{"compound": "RuH2(PF3)* → RuH(PF3)* + H* on Ru(0001)", "method": "harmonic transition-state theory on r²SCAN+rVV10//rev-vdW-DF2", "remark": "the same calculation in rev-vdW-DF2 missed its lab check on barriers; the barrier may be too low, as DFT didn't follow the whole path", "log10 of the forward rate coefficient in s⁻¹ at 200 °C": 12.0, "log10 of the forward rate coefficient in s⁻¹ at 300 °C": 12.2, "log10 of the forward rate coefficient in s⁻¹ at 400 °C": 12.3}
{"compound": "HCO(ads) → CH(ads) + O(ads) on Si-terminated IrSi(011) (axes b < a < c)", "method": "harmonic transition-state theory on RPBE//rev-vdW-DF2", "log10 of the forward rate coefficient in s⁻¹ at 200 °C": 0.6, "log10 of the forward rate coefficient in s⁻¹ at 300 °C": 2.8, "log10 of the forward rate coefficient in s⁻¹ at 400 °C": 4.4, "log₁₀(k_−1/s⁻¹), reverse step, per site with θ = 1 for each reacting adsorbate, T = 300 °C": 12.2}
{"compound": "dissociation of adsorbed BH2OC(CH3)(CHC(CH3)(O)) into acac* and BH2* on Mo(110)", "system": "acac: acetylacetonate", "method": "harmonic transition-state theory on rev-vdW-DF2", "remark": "this method missed its lab check on barriers", "log10 of the forward rate coefficient in s⁻¹ at 200 °C": 8.4, "log10 of the forward rate coefficient in s⁻¹ at 300 °C": 9.4, "log10 of the forward rate coefficient in s⁻¹ at 400 °C": 10.1, "log₁₀(k_−1/s⁻¹), reverse step, per site with θ = 1 for each reacting adsorbate, T = 300 °C": 4.4, "log₁₀ of the surface reaction probability per collision from the gas phase at 300 °C": 0.0}
{"compound": "reaction Ru(tmm)(CO)3* → Ru(tmm)(CO)2* + CO* on Ru/Si-terminated CsCl-type RuSi(110)", "system": "tmm: trimethylenemethane", "method": "harmonic transition-state theory on rev-vdW-DF2", "remark": "this method missed its lab check on barriers; the saddle is mainly another motion than the bond's breaking", "log10 of the forward rate coefficient in s⁻¹ at 200 °C": 3.3, "log10 of the forward rate coefficient in s⁻¹ at 300 °C": 4.7, "log10 of the forward rate coefficient in s⁻¹ at 400 °C": 5.7, "log₁₀(k_−1/s⁻¹), reverse step, per site with θ = 1 for each reacting adsorbate, T = 300 °C": -14.9, "log₁₀ of the surface reaction probability per collision from the gas phase at 300 °C": -8.1}